{"formula": "BaCrO₄", "sg": "I4₁/a, tetragonal", "case": "-1% uniaxial strain along [100]", "xc": "TM", "remark": "doubtful", "harmonic average of the effective mass of holes over crystal directions [m_e]": 2.470}
{"formula": "MgZnSn₂P₄O₁₆", "sg": "C2/m, monoclinic", "case": "+1.5% biaxial strain in the (001) plane", "xc": "MACE-MPA-0 (machine-learned potential)", "elastic strain energy [meV atom⁻¹]": 4.035, "direction-averaged in-plane stress σ_ip (positive for tension) [GPa]": 3.432}
{"formula": "Nb₃WMo₄", "sg": "P4/mmm, tetragonal", "xc": "LDA", "density of states within about 0.2 eV of the Fermi energy [states/eV per atom]": 0.525}
{"formula": "Hf₃ZrSe₇Te", "sg": "P3m1, trigonal", "xc": "r2SCAN", "density of states within about 0.4 eV of the Fermi energy [states/eV per atom]": 0.170}
{"formula": "Hf₂N₂Se", "sg": "P6₃/mmc, hexagonal", "xc": "PBEsol", "strong-absorption onset (α = 10 μm⁻¹) [eV]": 2.660, "reflectivity at 589 nm [%]": 30.29, "refractive index at 589 nm": 3.448, "absorption index k at 589 nm": 0.011, "refractive index at 193 nm": 2.378, "absorption index k at 193 nm": 2.181}
{"formula": "Li₄LuSc₃Te₈", "sg": "C2/m, monoclinic", "xc": "HSE06", "calculated band-gap energy [eV]": 1.26}
{"formula": "Ca2Mg5Si3", "sg": "P4mm", "xc": "r2SCAN", "atomic volume [Å³ per atom]": 22.6}
{"formula": "In₂GaAlO₆", "sg": "Cm, monoclinic", "case": "-0.5% biaxial strain in the (010) plane", "xc": "mBJ", "remark": "doubtful", "harmonic average of the effective mass of holes over crystal directions [m_e]": 2.391}
{"formula": "NpAsTe", "sg": "P4/nmm", "case": "+2% uniaxial strain along [001]", "xc": "BEEF-vdW", "density of states within about 0.2 eV of the Fermi energy [states/eV per atom]": 1.773, "spin polarization near the Fermi level [%]": 89.71, "maximum atom-resolved spin moment [μB]": 3.731, "elastic strain energy [meV atom⁻¹]": 1.776, "uniaxial stress (tension positive) [GPa]": 1.054}
{"formula": "MnFe₂Ni₅", "sg": "Cmmm, orthorhombic", "xc": "MACE-MPA-0 (machine-learned potential)", "atomic volume [Å³ per atom]": 11.3}
{"formula": "Mg₆Rh₂Pt", "sg": "P-3m1, trigonal", "case": "-2% biaxial strain in the (0001) plane", "xc": "PBEsol", "reflectivity at 589 nm [%]": 54.60, "refractive index at 589 nm": 2.331, "absorption index k at 589 nm": 3.073, "refractive index at 193 nm": 0.949, "absorption index k at 193 nm": 1.597}
{"formula": "Mn₂Ga₂Se₅", "sg": "P-3m1, trigonal", "xc": "rVV10", "remark": "not the ground state; doubtful", "spin polarization near the Fermi level [%]": -4.53}
{"formula": "Sr₂Ti₂Sb₂OF₂", "sg": "I4/mmm, tetragonal", "case": "+2.25% biaxial strain in the (001) plane", "xc": "PET-OMat-S (machine-learned potential)", "min. optical phonon freq. at Γ (imag. as negative) [cm-1]": 71.67}
{"formula": "TiRuRhAl", "sg": "F-43m, cubic", "xc": "r2SCAN", "atomic volume [Å³ per atom]": 13.8}
{"formula": "Hg₂RhAl₃", "sg": "R-3m, rhombohedral", "case": "at 10 GPa", "xc": "PET-OMat-S (machine-learned potential)", "shear modulus (VRH average) [GPa]": 31.01, "Young's modulus (Voigt–Reuss–Hill average) [GPa]": 86.49, "single-crystal elastic constant C11 [GPa]": 159.3, "single-crystal elastic constant C12 [GPa]": 107.3, "single-crystal elastic constant C13 [GPa]": 114.8, "single-crystal elastic constant C33 [GPa]": 284.2}
{"formula": "ZnSe", "sg": "P4₂/mnm, tetragonal", "case": "+0.75% biaxial strain in the (100) plane", "xc": "Stillinger-Weber (force field)", "elastic strain energy [meV atom⁻¹]": 0.890, "direction-averaged in-plane stress σ_ip (positive for tension) [GPa]": 0.771}